Computed values

crystal, symmetry, method, volume [Å³ per atom]
cubic W3Ta13, "Pm-3m, cubic", r2SCAN, 17.6